1. ZrWN2 (P-6m2), neutral W interstitial, 32-atom cell, from the pure elements: PBEsol formation energy 4.14 eV
2. Pd7Au2 (P-31m), neutral Au vacancy, 27-atom cell, Au-rich: PBEsol formation energy 1.48 eV
3. Zr2Hf3S8Te2 (P-3m1, #164), neutral sulfur-on-tellurium antisite defect, 45-atom simulation cell, with respect to the elemental phases: HSE06+D3(BJ) (remark: doubtful: it includes the strain energy of another functional's geometry) formation energy -1.19 eV
4. CsSnGaF6 (P1), neutral F vacancy (site 2 of 6), 27-atom cell, from the pure elements: HSE06 (remark: doubtful: it includes the strain energy of another functional's geometry) formation energy 5.28 eV